Computed values

We ran r²SCAN on a Ga atom (bonded to 4 O; 3.51 Å from the defect) at an O vacancy (charge +2; the missing O was bonded to 2 In and 1 Zn; nearest metals In at 2.2 Å, Zn at 2.5 Å, Ga at 2.9 Å, In at 3.4 Å and Zn at 3.5 Å) in non-crystalline InGaZnO4 formed by cooling at 3 kelvin per picosecond (remark: not checked against measurements; a learned potential made the glass; without the cell's charged background, about 0.2 eV higher per unit of positive charge; with the core hole its sign may differ) and found that its Ga 1s XPS binding energy shift (initial-state approximation) referenced to the mean of all Ga sites in the defect-free film is 0.06 eV and its initial-state chemical shift of the Ga 1s XPS binding energy from the same atom's defect-free value is 0.21 eV.
When a Ga atom (bonded to 5 O; 3.98 Å from the defect) at interstitial H (charge -1; as a hydroxyl; nearest metals Ga at 2.4 Å, Ga at 2.7 Å, Ga at 2.8 Å, Ga at 2.9 Å and Ga at 3.1 Å) in amorphous Ga2O3 is calculated with r²SCAN (remark: not checked against measurements; a learned potential made the glass; metals trap two of the electrons, and in HSE06 such forms are almost never as stable as charge +1; without the cell's charged background, about 0.2 eV higher per unit of positive charge; with the core hole its sign may differ), the Ga 1s XPS binding energy shift (initial-state approximation) referenced to the mean of all Ga sites in the defect-free film is 0.38 eV and the initial-state chemical shift of the Ga 1s XPS binding energy from the same atom's defect-free value is -0.04 eV.